First-principles data

When Ir on Al's site in α-Al2O3 (space group R-3c) (charge +3, spin 3/2, about C3 symmetry, nucleus: O with 4 Al at 1.83 to 2.03 Å, 3.48 Å from the atom with the most spin, mean of 3 alike) is calculated with r2SCAN on HSE06 geometries (remark: in a test radical the isotropic part was over 25% off the all-electron value), the isotropic ¹⁷O HFCC is -1.58 MHz and the ¹⁷O anisotropic HFCC A_aniso (A∥ = A_iso + 2A_aniso) is -1.24 MHz. We ran PBEsol on HSE06 geometries on osmium substituting for titanium in rutile (TiO2) (charge +1, spin 3/2, about D2h symmetry, nucleus: O with 1 Os at 1.94 Å and 2 Ti at 2.00 to 2.01 Å, 1.94 Å from the atom with the most spin, mean of 4 alike) and found that its isotropic ¹⁷O HFCC is -0.61 MHz, its ¹⁷O anisotropic HFCC A_aniso (A∥ = A_iso + 2A_aniso) is 4.01 MHz, its ¹⁷O NQCC is -2.91 MHz and its N↑ − N↓ in the atom's Voronoi cell is 0.161 electrons. We ran PBEsol on HSE06 geometries on the complex formed by the oxygen self-interstitial and zirconium substituting for gallium in β-Ga2O3 (charge 0, spin 1/2, on the Ga site with 6 O at a mean 2.00 Å, about C1 symmetry, nucleus: O with 3 Ga at 1.84 to 1.94 Å, 2.19 Å from the atom with the most spin) (remark: this charge is never the stable one) and found that its isotropic ¹⁷O HFCC is -38.5 MHz, its ¹⁷O anisotropic HFCC A_aniso (A∥ = A_iso + 2A_aniso) is -26.6 MHz, its ¹⁷O NQCC is 3.96 MHz and its N↑ − N↓ in the atom's Voronoi cell is 0.159 electrons. We ran r2SCAN on HSE06 geometries on technetium substituting for zirconium in monoclinic ZrO2 (charge -3, spin 1, about C1 symmetry, nucleus: O with 1 Tc at 1.98 Å and 2 Zr at 1.99 to 2.11 Å, 1.98 Å from the atom with the most spin) (remark: this charge is never the stable one; the ground state is unsure; in a test radical the isotropic part was over 25% off the all-electron value) and found that its isotropic ¹⁷O HFCC is -6.82 MHz and its ¹⁷O anisotropic HFCC A_aniso (A∥ = A_iso + 2A_aniso) is 3.45 MHz. When the complex formed by fluorine substituting for oxygen and carbon substituting for oxygen in HfO2 (space group Pca21) (charge 0, spin 1/2, on the O site with 3 Hf at a mean 2.10 Å and the O site with 4 Hf at a mean 2.18 Å, about C1 symmetry, nucleus: O with 3 Hf at 2.07 to 2.12 Å, 4.27 Å from the atom with the most spin) is calculated with r2SCAN on HSE06 geometries (remark: this charge is never the stable one; the electron may be partly the host's own; in a test radical the isotropic part was over 25% off the all-electron value), the isotropic ¹⁷O HFCC is -11.8 MHz and the ¹⁷O anisotropic HFCC A_aniso (A∥ = A_iso + 2A_aniso) is -3.45 MHz. When Sc on Hf's site next to interstitial H in HfZrO4 (space group Pc) (polar orthorhombic phase, Hf and Zr in alternate (001) planes, charge -1, spin 1/2, about C1 symmetry, nucleus: O with 1 H at 1.00 Å, 1 Sc at 2.16 Å, 1 Zr at 2.24 Å and 1 Hf at 2.28 Å, 3.42 Å from the atom with the most spin) is calculated with r2SCAN on HSE06 geometries (remark: this charge is never the stable one; in a test radical the isotropic part was over 25% off the all-electron value), the isotropic ¹⁷O HFCC is -79.9 MHz and the ¹⁷O anisotropic HFCC A_aniso (A∥ = A_iso + 2A_aniso) is -9.77 MHz. We ran DD-PBE0 on HSE06 geometries on the complex formed by scandium substituting for magnesium and scandium substituting for magnesium in MgO (charge 0, spin 1, about D2h symmetry, nucleus: O with 6 Mg at 2.06 to 2.11 Å, 4.77 Å from the atom with the most spin, mean of 4 alike) and found that its isotropic ¹⁷O HFCC is -0.31 MHz, its ¹⁷O anisotropic HFCC A_aniso (A∥ = A_iso + 2A_aniso) is -0.07 MHz, its ¹⁷O NQCC is 0.15 MHz and its N↑ − N↓ in the atom's Voronoi cell is 0.000 electrons. We ran PBEsol on HSE06 geometries on vanadium (V, which isn't a vacancy) on Hf's site in HfSiO4 (space group I41/amd) (charge 0, spin 1/2, about D2d symmetry, nucleus: O with 1 Si at 1.63 Å, 1 V at 2.05 Å and 1 Hf at 2.27 Å, 2.05 Å from the atom with the most spin, mean of 4 alike) and found that its isotropic ¹⁷O HFCC is 7.99 MHz, its ¹⁷O anisotropic HFCC A_aniso (A∥ = A_iso + 2A_aniso) is -3.81 MHz and its N↑ − N↓ in the atom's Voronoi cell is 0.017 electrons. We ran DD-PBE0 on HSE06 geometries on the complex formed by a missing oxygen atom and aluminum substituting for germanium in rutile GeO2 (charge 0, spin 1/2, about C2v symmetry, nucleus: O with 3 Ge at 1.87 to 1.93 Å, 1.87 Å from the atom with the most spin) (remark: this charge is never the stable one) and found that its isotropic ¹⁷O HFCC is -165 MHz, its ¹⁷O anisotropic HFCC A_aniso (A∥ = A_iso + 2A_aniso) is -16.2 MHz, its ¹⁷O NQCC is 9.00 MHz and its N↑ − N↓ in the atom's Voronoi cell is 0.109 electrons. We ran DD-PBE0 on HSE06 geometries on the complex formed by a missing oxygen atom and silicon substituting for yttrium in cubic Y2O3 (charge 0, spin 1/2, on the Y site with 6 O at a mean 2.28 Å, about C1 symmetry, nucleus: O with 1 Si at 1.69 Å and 3 Y at 2.42 to 2.47 Å, 1.69 Å from the atom with the most spin) (remark: this charge is never the stable one) and found that its isotropic ¹⁷O HFCC is -5.21 MHz, its ¹⁷O anisotropic HFCC A_aniso (A∥ = A_iso + 2A_aniso) is -7.35 MHz, its ¹⁷O NQCC is -2.67 MHz and its N↑ − N↓ in the atom's Voronoi cell is 0.048 electrons.